Calculated properties

Calculations on a freestanding (100)-oriented antipolar Pbca ZrO2 thin film with a thickness of 6 cation layers (indexed in a 10.1 × 5.3 × 5.1 Å basis, double-sided H2O adsorption, 1 per side per 27 Å² cell) with LDA on r²SCAN+rVV10 geometries (remark: the same calculation in r2SCAN+rVV10 missed its lab check) yield a surface energy (mean of both faces, relative to the crystal and free H2O at 0 K) of 0.7 J/m² and an energy change from the bare film (per H2O taken up, negative if favorable) of -2.127 eV.
With one-shot HSE06 on r²SCAN+rVV10 orbitals and geometries, we obtain for a freestanding (-101)-oriented monoclinic HfO2 (P21/c) thin film with a thickness of 8 cation layers (35 Å² surface cell with 3 O chemisorbed on each side of the slab in a peroxide configuration) (remark: not checked against measurements) a surface energy (mean of both faces, relative to the crystal and free O2 at 0 K) of 2.3 J/m², an energy relative to the bulk monoclinic (P21/c) phase and free O2 at 0 K of 634.4 meV per cation, an energy change from the bare film (per O added as a peroxide, taking up O2, negative if favorable) of 0.629 eV and a change in ionisation energy from the bare film (from the bulk band edge, mean of both faces) of 1.41 eV.
Calculations on a substrate-free Hf0.5Zr0.5O2 film 6 cation layers thick, cut parallel to the (100) plane of the non-polar Pbcn crystal (indices in the a, b, c = 4.9, 5.7, 5.2 Å setting, Hf/Zr alternating plane by plane, after adsorption of 2 H2O per side per 30 Å² cell) with PBEsol on r²SCAN+rVV10 geometries (remark: the same calculation in r2SCAN+rVV10 missed its lab check) yield a surface energy (mean of both faces, relative to the crystal and free H2O at 0 K) of -0.1 J/m² and an energy change from the bare film (per H2O taken up, negative if favorable) of -1.822 eV.